{"formula": "cyclo[CH2CH2CH2CH2CH2CH] adsorbed on Mo(321)", "xc": "rev-vdW-DF2", "closest C(ads)–Mo(surf) contact [angstrom]": 2.25, "closest H(ads)–Mo(surf) contact [angstrom]": 2.05, "d_max(C-C) within the adsorbate [angstrom]": 1.54, "C–H bond distance in the adsorbate [angstrom]": 1.17}